When the (01-13) surface of Zn3TeSe2 (P3m1) is calculated with r2SCAN+rVV10, the surface energy is 0.54 J/m².
We ran r2SCAN+rVV10 on the monoclinic Ta<sub>6</sub>Mo (112) surface (No. 12) and found that its surface energy is 2.95 J/m².
When the (100) surface of β-NaVO3 (Pnma) (another cut) is calculated with r2SCAN+rVV10 (remark: perhaps lowered by a distortion), the surface energy is 0.82 J/m².
When the (0001) surface of ScZrMnNi3 (R3m) is calculated with r2SCAN, the surface energy is 1.91 J/m².
We ran r2SCAN on the triclinic Hf<sub>14</sub>ZrTaO<sub>32</sub> (10-1) surface (No. 1) and found that its surface energy is 1.57 J/m².
We ran r2SCAN on the rhombohedral Ni<sub>4</sub>Al<sub>3</sub>Si (10-11) surface (No. 146) (ISPIN = 1) and found that its surface energy is 1.91 J/m².
We ran r2SCAN+rVV10 on the orthorhombic GeTe<sub>3</sub> (110) surface (No. 25) and found that its surface energy is 0.33 J/m².
We ran r2SCAN on the orthorhombic K<sub>3</sub>PdHg<sub>2</sub> (010) surface (No. 71) (remark: perhaps lowered by a distortion) and found that its surface energy is 0.13 J/m².
When the monoclinic SnIrSe (100) surface (No. 14) is calculated with r2SCAN+rVV10, the surface energy is 1.32 J/m².
When the (111) surface of Y8Sc18VN27 (C2/m) is calculated with r2SCAN, the surface energy is 1.63 J/m².
When the tetragonal Zr<sub>4</sub>CoCu (112) surface (No. 97) is calculated with r2SCAN, the surface energy is 1.85 J/m².
We ran r2SCAN on the tetragonal NiGaAlO<sub>4</sub> (110) surface (No. 91) (remark: may be polar) and found that its surface energy is 1.89 J/m².
When the trigonal Ti<sub>2</sub>W (21-30) surface (No. 164) is calculated with r2SCAN, the surface energy is 2.36 J/m².
We ran r2SCAN+rVV10 on the hexagonal soda ash (10-11) surface (No. 194) (remark: may be polar) and found that its surface energy is 0.78 J/m².
When the (130) surface of clinopyroxene MgGeO3 (C2/c) is calculated with r2SCAN, the surface energy is 1.13 J/m².
We ran r2SCAN on the tetragonal Ag<sub>8</sub>Se (101) surface (No. 139) and found that its surface energy is 0.67 J/m².